First-principles data

formula  space group  system  theory  mean outward shift of the defect site's first shell of neighbours [Å]  largest shift of a host atom [Å]
Sc5Al3  P4/mmm  neutral Sc-on-Al antisite (site 1 of 2), 32-atom cell  r²SCAN  0.080  0.182
CaSc4NiO8  R3m  neutral Ca vacancy, 56-atom cell  r²SCAN  0.044  0.262
NiCuYBaO₅  P4mm  neutral Cu vacancy (V_Cu), supercell of 36 atoms  r²SCAN  0.133  0.221
Sc₈CN₃S₃  R-3m  neutral S vacancy (V_S), supercell of 30 atoms  r²SCAN  -0.028  0.045